Simulation summary

low-density a-InGaZnO4 (ρ = 5.24 g/cm³), O atom (bonded to 1 In, 1 Ga and 1 Zn; 3.22 Å from the defect) at interstitial H (charge -1; as H on metal; nearest metals In at 1.8 Å, In at 2.8 Å, Ga at 3.0 Å, Zn at 3.2 Å and In at 3.3 Å) | r²SCAN (remark: not checked against measurements; a learned potential made the glass; usually not the lowest form at this charge; includes a lasting rearrangement of the glass; without the cell's charged background, about 0.2 eV higher per unit of positive charge; with the core hole its sign may differ) | initial-state O 1s core-level binding energy shift relative to the O average in the defect-free film -0.10 eV | initial-state chemical shift of the O 1s XPS binding energy from the same atom's defect-free value 0.24 eV
bare tungsten(110), inhibitor layer of 1,2,4-triazole (bound by triazole → C2H3N3*), slab cell with a surface area of 1.48 nm² | r²SCAN+rVV10 (remark: this method missed its lab check on layers' densities and losses; sensitive to the site) | ΔE per molecule added, θ = 0 → 0.7 nm⁻² -5.58 eV | ΔE per molecule added, θ = 0.7 → 1.3 nm⁻² -5.10 eV | ΔE per molecule added, θ = 1.3 → 2 nm⁻² -4.86 eV | ΔE per molecule added, θ = 2 → 2.7 nm⁻² -4.28 eV | ΔE per molecule added, θ = 2.7 → 3.4 nm⁻² -3.01 eV